Computed values

MACE-MPA-0+D3(BJ) (machine-learned potential) predicts that Na2UO3 (C2/m) has a bulk modulus B0 of 74 GPa. DFT-PBEsol predicts that Zr3In2Ga (P4/mmm) has a bulk modulus B0 of 108 GPa. EAM (force field) predicts that Fe2Pt2PdNi (P4mm) has a bulk modulus B0 of 191 GPa. PET-OMat-S (machine-learned potential) gives Co2LiSi (Fm-3m) (constrained to the Co2FeSi lattice) a bulk modulus B0 of 116 GPa. CHGNet 0.3.0 (machine-learned potential) gives Rb2RuF6 (P-3m1) a bulk modulus B0 of 24 GPa. MACE-MPA-0 (machine-learned potential) gives LaNiNb2O7I (P4/mmm) a bulk modulus B0 of 140 GPa. hybrid DFT (HSE06) predicts that NbAu3 (Pmmn) has a bulk modulus B0 of 186 GPa. PET-OMAD-S (machine-learned potential) predicts that NbW2 (Fd-3m) (constrained to the ZrW2 lattice) has a bulk modulus B0 of 202 GPa. hybrid DFT (HSE06) gives Cr4Al (I4/m) a bulk modulus B0 of 242 GPa. DFT-PBEsol gives InGa3SbAs3 (P1) (on the lattice of InAl3SbAs3) a bulk modulus B0 of 58 GPa. rev-vdW-DF2 gives 2H-NbSe2 (remark: doubtful: a label or description may not fit the structure that was computed) a bulk modulus B0 of 46 GPa. Measurements on it find a bulk modulus of 41 GPa. MACE-MPA-0 (machine-learned potential) gives ZrCo2NiSi5 (P3m1) a bulk modulus B0 of 162 GPa. GFN1-xTB (tight binding) predicts that MgCuAgI4 (Ama2) has a bulk modulus B0 of 16 GPa. DFT (r2SCAN) predicts that Ta5Mn2 (C2/m) has a bulk modulus B0 of 225 GPa. PET-OMat-S (machine-learned potential) predicts that Mg4Ni3In (P4/mmm) has a bulk modulus B0 of 74 GPa. SevenNet-l3i5 (machine-learned potential) gives As4Te3 (R-3m) a bulk modulus B0 of 23 GPa. DFT-PBEsol predicts that ZnHfNbC (P2/m) has a bulk modulus B0 of 150 GPa. DFT (r2SCAN) predicts that LuZnGe (P63/mmc) (remark: doubtful: it relaxed to a cell whose proportions differ from the given one's by over 8%) has a bulk modulus B0 of 90 GPa. DFT (r2SCAN) predicts that EuPd5 (F-43m) has a bulk modulus B0 of 130 GPa. PET-OMAD-S (machine-learned potential) predicts that Sn3Te (I-4) has a bulk modulus B0 of 44 GPa. PET-OMat-S (machine-learned potential) predicts that FePdPt2Ni4 (P-4m2) has a bulk modulus B0 of 175 GPa. DFT (r2SCAN) predicts that Fe8GaGe2 (Immm) has a bulk modulus B0 of 130 GPa. PET-OMat-S (machine-learned potential) gives Mn4Pd4Pt5 (I4/m) a bulk modulus B0 of 159 GPa. DFT-PBEsol gives Mg2AlTaO6 (R3) a bulk modulus B0 of 195 GPa.